Calculated properties

A complex of lithium replacing aluminum and oxygen replacing nitrogen (Li$_{\mathrm{Al}}$–O$_{\mathrm{N}}$) in 2H-aluminum nitride (charge -1, atom: Li with 3 N at 1.98 to 2.01 Å and 1 O at 2.18 Å, part of the defect) was studied in HSE06 ΔSCF on r²SCAN geometries (remark: such values missed their lab check, which had only other elements), where its core-level Li 1s binding-energy shift (relative to Li on Al's site at charge -2) equals 1.12 eV. A complex of substitutional tin and lithium in an interstitial position (Sn$_{\mathrm{Ge}}$–Li$_{\mathrm{i}}$) in germanium-I (at the measured lattice, charge +1, atom: Li with 9 Ge at 2.53 to 2.88 Å and 1 Sn at 2.89 Å, part of the defect) was studied in PBEsol ΔSCF on r²SCAN geometries (remark: such values missed their lab check, which had only other elements; one k-point can split like atoms by about 0.3 eV), where its core-level Li 1s binding-energy shift (relative to interstitial Li at charge +1) equals -0.01 eV.